Compound & System & Functional & Remark & Result \\
\hline
α-cristobalite SiO2(101) with 4.9 single silanols per nm² & surface O atom (bonded to Si, and to Fe of the adsorbate; 0.3 Å below the adsorbate-free surface's top heavy atom) beside the adsorbed product of the step O-Fe(C5H5)* + H2O → O-Fe(OH)* + CpH (earlier: FeCp2 binds at O-H and loses Cp as CpH), coverage 0.61 per nm² & PBEsol ΔSCF on r2SCAN+rVV10 geometries & its lab check passed, but had no case like this; the product may have lower forms; less sure, as electrons probably drifted into a level that the hole pulls down & binding energy Eb of the oxygen 1s level with respect to the vacuum level of the surface without adsorbates (calibrated to one measured line) 536.41 eV; EB(O 1s) − EB(substrate O 1s) -1.53 eV \\
Sb-doped Σ9 (114)[1-10] symmetric tilt grain boundary in bcc Mo & 1 solute atom per 0.84 nm² & DFT (PBEsol) & only its sign in r2SCAN was checked against measurements & change in Griffith work of interfacial separation per solute atom (Rice-Wang, negative if embrittling), solute at the energetically preferred site on either fracture surface -2.32 eV \\
C_i near SiO2/4H-SiC on the polar (0001) and (0001̄) faces (model 3) & 1.5 Å deep in the 4H-SiC from interface 1, Si face (0001) in contact with SiO2, bonds to 2 C + 1 Si in charge state +2, to 1 C + 3 Si in charge state -2 & TASK & one site in one model; its depth differs with its charge; the same calculation in HSE06 missed its lab check & effective Hubbard correlation energy U of the defect at charge -1 0.59 eV \\
p(2×2)-O/Ir(111) (0.25 ML, fcc hollow) & C atom (bonded to 3 H and N; C-N 1.46 Å; one of 8 alike) of intact adsorbed Ta(NMe2)5, coverage = 0.98/nm2 & RPBE ΔSCF on r2SCAN+rVV10 geometries & not checked against measurements; at best metastable, as a reacted form is lower & C 1s XPS chemical shift vs. C bonded to 3 H and N in gas-phase Ta[N(CH3)2]5 (adsorbate-free surface work function added) 0.28 eV \\
amorphous oxide of In and Zn in the atomic ratio 1:2 & O atom (bonded to 1 In and 3 Zn at 1.96 to 2.28 Å), quenched structure 6, no defects & LAK on r2SCAN geometries & such values missed their lab check; a learned potential made the glass & ¹⁷O quadrupole coupling constant (C_Q) -1.13 MHz \\
a single Cr adatom at an A step (with a square microfacet) of Co(0001) & - & transition-state theory on r2SCAN+rVV10 with RPBE's prefactor & this method missed its lab check on barriers; functionals disagree on its spin & ledge-diffusion hop rate per path along the step bottom at 25 °C 1.3e+09 s⁻¹; ledge-diffusion hop rate per path along the step bottom at 100 °C 6.4e+09 s⁻¹; ledge-diffusion hop rate per path along the step bottom at 250 °C 3.9e+10 s⁻¹; ledge-diffusion hop rate per path along the step bottom at 400 °C 1e+11 s⁻¹ \\
gaseous Rh(NH2)2Cl & - & ωB97M-V//ωB97X-D3(BJ) & - & S–T gap (E_triplet − E_singlet) 32.0 kJ mol⁻¹ \\
outward diffusion of F at the Si-terminated C49-TiSi2(021) surface & axes a < c < b, 1.2 F atoms/nm², from its most stable site up to 2.37 Å deep to that on the surface & RPBE on rescaled rev-vdW-DF2 geometries & not checked against measurements; the real surface would probably be partly covered by its own adatoms; a host atom moved far off its site; metastable, as a structure with a displaced host atom lies lower & Ea (overall, without ZPE) 0.22 eV \\